Simulation summary

When thermally activated (plasma-free) ALD of Ni₂Al₃ on Ni₂Al₃(101̄1) with Al termination, exposures in the order Ni(PF₃)₄, Al(CH₃)₃, H₂ (doses: 10 Pa for 2 s then 100 Pa for 10 s then 100 Pa for 10 s, with 5 s purges) is calculated with a mean-field microkinetic model on r2SCAN+rVV10//rev-vdW-DF2 (worse than guessing on published processes) (remark: this model missed its lab check; saturation is unsure, as dense layers rebuild the surface; no growth of Ni2Al3, with solid C favoured; that may be false, as this functional puts deposition too far uphill), the net Al growth per cycle (200 °C) is 0.00 atoms/nm² and the net Ni growth per cycle (200 °C) is 0.00 atoms/nm².